Crystal, Case, Method, Remark, Result
gas-phase proton-transfer reaction SiH₂I₂ + HCOOH → SiHI₂OCHO + H₂, -, CCSD(T)//ωB97X-D3(BJ), "the same calculation in ωB97M-V missed its lab check on activation energies; its basis overbinds saddles with such heavy atoms, so the barrier is probably too low", "activation enthalpy at 298 K (from separated reactants, singlet path) 93.2 kJ/mol"
the gas-phase reaction Ti(NEtMe)4 → TiH(NEtMe)3 + MeN=CHMe, -, ωB97M(2)//PBE0-D3(BJ), not checked against measurements, activation enthalpy at 298 K (one step) 177.4 kJ/mol
gas-phase reaction Si(CH3)3(N(CH3)2) + SiF(OH)(OSiH3)2 → Si(CH3)3(OSiF(OSiH3)2) + HN(CH3)2, second reactant: a molecular model of a silanol beside a fluoride; surface modeled: silica, r2SCAN-D4//ωB97X-D3(BJ), not checked against measurements, "activation enthalpy at 298 K (from separated reactants, singlet path) 14.1 kJ/mol"
gas-phase reaction AlHI2 → AlI + HI, -, CCSD(T)//PBE0-D3(BJ), the same calculation in ωB97M-V missed its lab check on main-group barriers, activation enthalpy at 298 K (one step) 242.7 kJ/mol
gas-phase reaction GeCl3(NEt2) → GeCl3(NHEt) + C2H4, -, r2SCAN-D4//PBE0-D3(BJ), not checked against measurements, activation enthalpy at 298 K (one step) 269.2 kJ/mol
gas-phase H₂O activation by PtCl₂(CO) through oxidative addition to yield PtH(OH)Cl₂(CO), -, r2SCAN-D4//ωB97X-D3(BJ), the same calculation in ωB97M-V missed its lab check on activation energies, "activation enthalpy at 298 K (from separated reactants, singlet path) 58.4 kJ/mol"
gas-phase ligand exchange between TiI₄ and Zn(C₂H₅)₂ to form Ti(C₂H₅)I₃ and Zn(C₂H₅)I, -, r2SCAN-D4//ωB97X-D3(BJ), "not checked against measurements; part of the path wasn't followed, so the barrier may be higher", "activation enthalpy at 298 K (from separated reactants, singlet path) -1.9 kJ/mol"
gas-phase reaction Mo(OMe)5 → MoH(OMe)4 + HCHO, -, r2SCAN-D4//PBE0-D3(BJ), not checked against measurements; the saddle lies below the separated products, activation enthalpy at 298 K (one step) 187.5 kJ/mol
gas-phase reaction Si(OCH3)3(CH2CH2CH3) + SiF(OSiH3)3 → SiF(OCH3)2(CH2CH2CH3) + Si(OCH3)(OSiH3)3, second reactant: a molecular model of a fluoride; surface modeled: silica, PW6B95-D3(BJ)//ωB97X-D3(BJ), "not checked against measurements; part of the path wasn't followed, so the barrier may be higher", "activation enthalpy at 298 K (from separated reactants, singlet path) 51.9 kJ/mol"
metathesis reaction TaF₅(g) + SiH₃N(CH₃)₂(g) → Ta(N(CH₃)₂)F₄(g) + SiH₃F(g), -, ωB97M-V//ωB97X-D3(BJ), not checked against measurements; the saddle lies below the separated products, "activation enthalpy at 298 K (from separated reactants, singlet path) -31.3 kJ/mol"
gas-phase reaction Ta(NMe2)5 + H2S → Ta(NMe2)4(SH) + HNMe2, -, ωB97M-V//PBE0-D3(BJ), not checked against measurements; the barrier from the reactants' complex may be much higher, "activation enthalpy at 298 K (one step, from separated reactants) 13.0 kJ/mol; Gibbs energy of activation at 298 K and 1 bar (one step, from separated reactants) 64 kJ/mol; Gibbs energy of activation at 500 K and 1 bar (one step, from separated reactants) 98 kJ/mol; Gibbs energy of activation at 700 K and 1 bar (one step, from separated reactants) 132 kJ/mol"
gas-phase reaction B(tBu)Cl2 → BHCl2 + Me2C=CH2, -, CCSD(T)//PBE0-D3(BJ), the same calculation in ωB97M-V missed its lab check, activation enthalpy at 298 K (one step) 175.8 kJ/mol
the gas-phase ligand exchange InCp + Al(CH3)3 → In(CH3) + Al(CH3)2Cp, -, r2SCAN-D4//ωB97X-D3(BJ), not checked against measurements; the saddle lies below the separated products; a lower saddle may exist, "activation enthalpy at 298 K (from separated reactants, singlet path) 92.3 kJ/mol"
the gas-phase reaction SiCl3(CH2CH2CH3) + cyclo[OSiH2OSiH2] → SiCl2(CH2CH2CH3)(OSiH2OSiH2Cl), second reactant: a molecular model of a siloxane ring of two Si; surface modeled: silica, r2SCAN-D4//ωB97X-D3(BJ), not checked against measurements, "activation enthalpy at 298 K (from separated reactants, singlet path) 32.8 kJ/mol"
metathesis reaction Co(CH₂CHCH₂)(CO)₃(g) + SiH₃N(CH₃)₂(g) → Co(N(CH₃)₂)(CO)₃(g) + SiH₃CH₂CHCH₂(g), -, r2SCAN-D4//ωB97X-D3(BJ), not checked against measurements, "activation enthalpy at 298 K (from separated reactants, triplet path) 242.9 kJ/mol"
gas-phase reaction GaH2(NEtMe) → GaH + HNEtMe, -, ωB97M-V//PBE0-D3(BJ), not checked against measurements, activation enthalpy at 298 K (one step) 252.8 kJ/mol; Gibbs energy of activation at 298 K and 1 bar (one step) 253 kJ/mol; Gibbs energy of activation at 500 K and 1 bar (one step) 253 kJ/mol; Gibbs energy of activation at 700 K and 1 bar (one step) 254 kJ/mol
the gas-phase reaction OsCp2 + NH3 → OsCp(NH2) + CpH, -, CCSD(T)//PBE0-D3(BJ), not checked against measurements; the saddle lies below the separated products; the barrier from the reactants' complex may be much higher, "activation enthalpy at 298 K (one step, from separated reactants) 219.2 kJ/mol"
the gas-phase reaction Zn(OiPr)2 → Zn(OH)(OiPr) + propene, -, PBE0-D3(BJ), not checked against measurements, activation enthalpy at 298 K (one step) 245.7 kJ/mol; activation entropy at 298 K and 1 bar (one step) 14 J/(mol K)
gas-phase reaction Sb(OiPr)3 + NH3 → Sb(NH2)(OiPr)2 + iPrOH, -, ωB97M(2)//PBE0-D3(BJ), not checked against measurements; the barrier from the reactants' complex may be much higher, "activation enthalpy at 298 K (one step, from separated reactants) 61.9 kJ/mol"
gas-phase reaction Sn(tBu)(NMe2)3 + HF → SnF(NMe2)3 + isobutane, -, ωB97M-V//PBE0-D3(BJ), not checked against measurements; the barrier from the reactants' complex may be much higher, "activation enthalpy at 298 K (one step, from separated reactants) 99.4 kJ/mol; Gibbs energy of activation at 298 K and 1 bar (one step, from separated reactants) 146 kJ/mol; Gibbs energy of activation at 500 K and 1 bar (one step, from separated reactants) 177 kJ/mol; Gibbs energy of activation at 700 K and 1 bar (one step, from separated reactants) 207 kJ/mol"
gas-phase reaction GeMe3(NHtBu) → GeMe3(NH2) + Me2C=CH2, -, PBE0-D3(BJ), not checked against measurements, activation enthalpy at 298 K (one step) 265.7 kJ/mol; activation entropy at 298 K and 1 bar (one step) 1 J/(mol K)
the gas-phase reaction BiH2(OSiMe3) → BiH + SiMe3(OH), -, r2SCAN-D4//PBE0-D3(BJ), not checked against measurements; the products need a change of spin, activation enthalpy at 298 K (one step) 148.2 kJ/mol
the gas-phase reaction Sc(acac)3 → Sc(acac)2(CH3) + CH3C(O)CHCO, acac: acetylacetonate, r2SCAN-D4//ωB97M-V, "the same calculation in ωB97M-V missed its lab check on main-group barriers; the saddle lies below the separated products; a bond opens before this saddle, over an unknown barrier", activation enthalpy at 298 K (one step) 296.7 kJ/mol
the gas-phase reaction Mo(NMe2)6 → MoH(NMe2)5 + MeN=CH2, -, ωB97M-V, not checked against measurements, activation enthalpy at 298 K (one step) 223.0 kJ/mol; Gibbs energy of activation at 298 K and 1 bar (one step) 225 kJ/mol; Gibbs energy of activation at 500 K and 1 bar (one step) 225 kJ/mol; Gibbs energy of activation at 700 K and 1 bar (one step) 225 kJ/mol; activation entropy at 298 K and 1 bar (one step) -6 J/(mol K)
the gas-phase reaction GaMe2(O2CH) → GaHMe2 + CO2, -, CCSD(T)//PBE0-D3(BJ), not checked against measurements, activation enthalpy at 298 K (one step) 157.7 kJ/mol
the gas-phase silylation HfCl4 + SiH4 → Hf(SiH3)Cl3 + HCl, -, r2SCAN-D4//ωB97X-D3(BJ), not checked against measurements; the saddle lies below the separated products, "activation enthalpy at 298 K (from separated reactants, singlet path) 186.8 kJ/mol"
gas-phase abstraction Rh(C2H4)2(acac) + OH → Rh(CH3C(O)CHC(CH2)O)(C2H4)2 + H2O, acac: acetylacetonate, PBE0-D3(BJ)//ωB97X-D3(BJ), the same calculation in ωB97M-V missed its lab check on activation energies, "activation enthalpy at 298 K (from separated reactants, doublet path) -13.6 kJ/mol"
gas-phase SiH₂Cl₂ activation by RhCl(PF₃) through oxidative addition to yield Rh(SiH₂Cl)Cl₂(PF₃), -, PBE0-D3(BJ)//ωB97X-D3(BJ), the same calculation in ωB97M-V missed its lab check on activation energies, "activation enthalpy at 298 K (from separated reactants, triplet path) 16.7 kJ/mol"
gas-phase reaction Ge2H6 + NH3 → GeH2(GeH3)(NH2) + H2, -, CCSD(T)//PBE0-D3(BJ), not checked against measurements; the barrier from the reactants' complex may be much higher, "activation enthalpy at 298 K (one step, from separated reactants) 208.6 kJ/mol"
the gas-phase reaction Hf(MeCp)(OtBu)3 → Hf(MeCp)(OH)(OtBu)2 + Me2C=CH2, -, r2SCAN-D4//PBE0-D3(BJ), not checked against measurements, activation enthalpy at 298 K (one step) 226.8 kJ/mol
the gas-phase oxidative addition Rh(acac)(CO) + CH3CH2I → Rh(C2H5)(acac)I(CO), acac: acetylacetonate, ωB97M-V//ωB97X-D3(BJ), this method missed its lab check on activation energies; backside and radical paths weren't searched, "activation enthalpy at 298 K (from separated reactants, singlet path) -27.7 kJ/mol"
gas-phase reaction Zr(NEtMe)(OMe)3 → ZrH(OMe)3 + MeN=CHMe, -, PBE0-D3(BJ), not checked against measurements; the saddle lies below the separated products, activation enthalpy at 298 K (one step) 163.7 kJ/mol; activation entropy at 298 K and 1 bar (one step) -9 J/(mol K)